α-cristobalite SiO2(101) with 4.9 single silanols per nm², reaction O-H* + WCl6 → O-WCl5* + HCl (first ligand exchange), 1.63 nm² cell / transition-state theory on r2SCAN+rVV10 (remark: this method missed its lab check on barriers; a lower path may exist) / log10 of the gas-surface reaction rate per available site (s⁻¹) at a reactant partial pressure of 1 Torr and 100 °C: -4.9 / log10 of the gas-surface reaction rate per available site (s⁻¹) at a reactant partial pressure of 1 Torr and 200 °C: -3.8 / log10 of the gas-surface reaction rate per available site (s⁻¹) at a reactant partial pressure of 1 Torr and 300 °C: -3.1 / log10 of the gas-surface reaction rate per available site (s⁻¹) at a reactant partial pressure of 1 Torr and 400 °C: -2.5 / log10 of the rate constant (s⁻¹) for reaction from the adsorbed state at 100 °C: 0.4 / log10 of the rate constant (s⁻¹) for reaction from the adsorbed state at 200 °C: 2.8